First-principles data

r²SCAN+rVV10 run on Cs2AgScCl6 (cesium silver scandium chloride) [Fm-3m, #225] finished: calculated VBM–CBM gap = 3.58 eV
HSE run on Hf4Ge7MoF32 [Pm] finished: calculated VBM–CBM gap = 3.77 eV
HSE run on Li2AgMg2In3S8 [P-4] finished: calculated VBM–CBM gap = 2.76 eV
HSE run on BaSb2Te4 [Cmcm, #63] finished: calculated VBM–CBM gap = 0.43 eV
DD-r²SCANH with spin-orbit coupling run on LuAu3O6 (lutetium gold oxide) [P3121, #152] finished: calculated VBM–CBM gap = 2.91 eV
HSE run on Cs2C2O4 [P21/c] finished: calculated VBM–CBM gap = 5.89 eV
r²SCAN run on Hf-Pd-Al compound Hf3PdAl2 [Fd-3m, #227] finished: calculated VBM–CBM gap = 0.00 eV
HSE run on double perovskite La2NiPtO6 finished: calculated VBM–CBM gap = 3.54 eV
HSE run on K2Na2Hg3MoS8 [P2, #3] finished: calculated VBM–CBM gap = 1.70 eV
HSE run on Na7LiPt8As8S16 [P1, #1] finished: calculated VBM–CBM gap = 2.46 eV
HSE run on Sr3CdSn12O16 (strontium cadmium tin oxide) [P3, #143] finished: calculated VBM–CBM gap = 2.42 eV
HSE run on ordered GeSe1.5S0.5 [P42/nmc, #137] finished: calculated VBM–CBM gap = 1.53 eV
r²SCAN run on HfNb3Ge4Sb3Te [P4mm] finished: calculated VBM–CBM gap = 0.00 eV
r²SCAN run on Ti2MoSi2 [P4/mbm] finished: calculated VBM–CBM gap = 0.00 eV
HSE run on Ba2Th3O8 (barium thorium oxide) [P-1, #2] finished: calculated VBM–CBM gap = 4.42 eV
HSE run on KGdO2 (potassium gadolinium oxide) [R-3m, #166] finished: calculated VBM–CBM gap = 5.30 eV
HSE run on Mg4HfTe6 (magnesium hafnium telluride) [P-31m, #162] finished: calculated VBM–CBM gap = 1.28 eV
HSE run on Li3NdOTeSe [P4/nmm] (remark: 4f levels left out) finished: calculated VBM–CBM gap = 2.67 eV
SCAN run on Dy2O3 (dysprosium oxide) [Ia-3, #206] (remark: 4f levels left out) finished: calculated VBM–CBM gap = 4.45 eV; vs measured: band gap = 5.0 eV
HSE run on La3ZnAlSeS6 [P21, #4] finished: calculated VBM–CBM gap = 3.13 eV
r²SCAN run on Zr2AlN (zirconium aluminum nitride) [Pmmn, #59] finished: calculated VBM–CBM gap = 0.00 eV
HSE run on Zr-Ir-Al compound ZrIrAl [P-62m, #189] finished: calculated VBM–CBM gap = 0.00 eV
r²SCAN run on LaTaO4 [C2/c] finished: calculated VBM–CBM gap = 4.59 eV
HSE run on KSrCaNF2 [P21/m, #11] finished: calculated VBM–CBM gap = 2.51 eV
HSE run on NaGeSiN3 [Cc, #9] finished: calculated VBM–CBM gap = 3.41 eV
r²SCAN run on WSi2 (tungsten silicide) [C2/m, #12] finished: calculated VBM–CBM gap = 0.00 eV; vs measured: WSi2 (hexagonal, P6222): band gap = 0.4 eV (film, from temperature dependence of resistivity, resistivity versus temperature)
HSE run on K2H2C(OH)2 [P-1, #2] finished: calculated VBM–CBM gap = 4.89 eV
r²SCAN run on calcite-type AlBO3 [R-3c] finished: calculated VBM–CBM gap = 6.91 eV
HSE run on IrSbTe [P213, #198] finished: calculated VBM–CBM gap = 1.23 eV
DD-r²SCANH with spin-orbit coupling run on Cu2InGaS4 (copper indium gallium sulfide) [I-42m, #121] finished: calculated VBM–CBM gap = 1.42 eV
DD-RSH-CAM run on α-AlPO4 finished: calculated VBM–CBM gap = 10.95 eV; vs measured: AlPO4 (phase not stated): optical gap = 8.1 eV
HSE run on TlYO3 [Ibca] finished: calculated VBM–CBM gap = 2.11 eV